{"compound": "Nb₅HfN₆", "space_group": "P-6m2", "system": "carbon incorporated on the nitrogen sublattice (C_{N}) (site 2 of 3), 16.7% C-doped", "method": "DFT-r2SCAN", "density of electronic states g(E) within roughly 0.4 eV on either side of the Fermi level [states/eV per atom]": 0.252}
{"compound": "HfGeSi₄N₈", "space_group": "Pm", "method": "DFT-PBEsol", "harmonic average of the effective mass of holes over crystal directions [mₑ]": 1.267}
{"compound": "Heusler Ru₂AlTi", "system": "silver incorporated on the ruthenium sublattice (Ag_{Ru}), sublattice concentration 1/16", "method": "DFT-r2SCAN", "remark": "doubtful: the average over energy may be far from the value at the Fermi level itself, and can even change the other way", "density of electronic states g(E) within roughly 0.4 eV on either side of the Fermi level [states/eV per atom]": 0.523}
{"compound": "antiperovskite SnCa₃O", "system": "neutral vacant tin site (Va_{Sn}), 35-atom cell, μi = μi(pure element)", "method": "DFT-PBEsol", "E_f [eV]": 4.18}